Computed values

Compound  Theory  Transition-state C–C bond length for the bond being broken [Å]  ν_imag of the transition state (magnitude, slab frozen) [1/cm]  Transition-state net Bader charge of the adsorbate [e]  ZPE correction to E_a,fwd [eV]
reaction CHCCHCHC* → CCHCHC* + CH* on Mo/Si-terminated tetragonal MoSi2(110)  rev-vdW-DF2  2.37  247  -3.79  -0.07